HISS + transition-state theory with r2SCAN prefactors run on interstitial H in amorphous Ga-Zn oxide (Ga:Zn = 1:1), 162-atom sample no. 4 (remark: a learned potential made the glass; the activation energy is too high, to judge by measurements) finished: lg(D / cm² s⁻¹) at 100 °C, Fermi level at E_C, with trapping at charge -1 = -21.9, lg(D / cm² s⁻¹) at 200 °C, Fermi level at E_C, with trapping at charge -1 = -17.6, lg(D / cm² s⁻¹) at 300 °C, Fermi level at E_C, with trapping at charge -1 = -14.8, lg(D / cm² s⁻¹) at 400 °C, Fermi level at E_C, with trapping at charge -1 = -12.8
HSE06 (relaxed in HSE06) + transition-state theory with r2SCAN prefactors run on H_i in amorphous InGaZnO₄ generated with a cooling rate of 270 K/ps, 168-atom sample no. 8 (remark: a learned potential made the glass; the activation energy is too high, to judge by measurements) finished: lg(D / cm² s⁻¹) at 100 °C, Fermi level at E_C, with trapping at charge -1 = -15.8, lg(D / cm² s⁻¹) at 200 °C, Fermi level at E_C, with trapping at charge -1 = -12.8